First-principles data

[r2SCAN] Ti2SiB2 in P63/mmc: computed band gap Eg = 0.00 eV
[HSE06] NaLiMg4Ga2Te8 in P-42m: computed band gap Eg = 2.70 eV
[HSE06] Sc8In23MoS48 in R3: computed band gap Eg = 1.96 eV
[HSE06] Pr3Pt3Sb4 in I-43d (remark: 4f levels left out): computed band gap Eg = 0.00 eV
[r2SCAN] NaNbS2 in P63/mmc: computed band gap Eg = 0.80 eV
[HSE06] K2SbAsF10 in P1: computed band gap Eg = 4.99 eV
[r2SCAN] Hf2Zr3Ge5 in R-3m: computed band gap Eg = 0.00 eV
[r2SCAN+U+rVV10] WMo2O6 in P42/mnm: computed band gap Eg = 1.48 eV
[r2SCAN] GaAsSe in Pnma: computed band gap Eg = 1.65 eV
[HSE06] Bi2SeS2 in Pnma: computed band gap Eg = 1.85 eV
[evGW0] AgGa6Br6Cl5 in P1: computed band gap Eg = 3.93 eV
[HSE06] SnGe4O9 in C2: computed band gap Eg = 4.67 eV
[HSE06] Ca3MnN3 in P63/m: computed band gap Eg = 1.33 eV
[r2SCAN] Ca3TeO6 in R-3: computed band gap Eg = 3.83 eV
[HSE06] K3AgSn2O6 in P21: computed band gap Eg = 2.62 eV
[r2SCAN] Na4Ca2GeSe2 in P-3m1: computed band gap Eg = 0.59 eV
[r2SCAN] Nb3Co3AlSnSb in Cm: computed band gap Eg = 1.00 eV
[HSE06] Be4HgPo4Te in I-4: computed band gap Eg = 1.84 eV
[HSE06] CaNdAlTiO6 in Pc (remark: 4f levels left out): computed band gap Eg = 4.91 eV
[HSE06] LiSr7Ir16O48 in P31m: computed band gap Eg = 0.68 eV
[r2SCANh] K6FeW2O12 in C2/m: computed band gap Eg = 3.25 eV
[HSE06] Sr3Ru3O13 in P-1: computed band gap Eg = 0.00 eV
[r2SCAN] Ta2GeC in P63/mmc: computed band gap Eg = 0.00 eV
[r2SCAN] GeSiTe2 in R3m: computed band gap Eg = 0.24 eV
[r2SCANh] Y12AuTa3O28 in P2: computed band gap Eg = 2.59 eV
[optB86b-vdW] K2VSbSe2S3 in P21/m: computed band gap Eg = 1.30 eV
[r2SCAN] Nb11WB12O in Amm2, ISPIN = 1: computed band gap Eg = 0.00 eV
[HSEsol] ZrAl4C4 in P-3m1: computed band gap Eg = 0.33 eV
[HSE06] Sr4Ni3O10 in Cmce: computed band gap Eg = 2.14 eV
[HSE06] MgAlO(BO3) in Pnma: computed band gap Eg = 6.46 eV
[r2SCAN] Ti2WB5 in Cmcm: computed band gap Eg = 0.00 eV
[r2SCAN+rVV10] CdBeTe2 in Pca21: computed band gap Eg = 2.26 eV